formula; symmetry; case; method; energy relative to the unstrained cell [meV/atom]; uniaxial stress, positive in tension [GPa]
CsRbV2N4; F-43m; -2% uniaxial strain along [110]; LDA; 2.482; -2.289
magnesium aluminium oxide spinel; -; uniaxial [110] strain of +0.8%; PET-MAD-S 1.6 (machine-learned potential); 0.484; 2.118